GaSc₂YO (#123) by r²SCAN -> L* value 79, color coordinate a* 3, b* 1, chroma C* 3
AmYN₂ (#166) by r²SCAN -> L* value 58, color coordinate a* 1, b* -9, chroma C* 9
Ho₂Te₅ (#63) by r2SCAN+rVV10 -> L* value 67, color coordinate a* 22, b* 7, chroma C* 23
YRh4CuSn2 (R-3m) by r²SCAN -> L* value 76, color coordinate a* -2, b* 3, chroma C* 3
Sn₂Ni₂Sr (#12) by r²SCAN -> L* value 74, color coordinate a* 2, b* 11, chroma C* 11
Y4InN2S (P-6m2) by r²SCAN -> L* value 68, color coordinate a* -4, b* 1, chroma C* 4
BaMg6Ge2 (P4/mmm) by r²SCAN -> L* value 85, color coordinate a* 1, b* -2, chroma C* 2
Cu₂Pd₆Hf (#12) by r²SCAN -> L* value 82, color coordinate a* 1, b* 5, chroma C* 5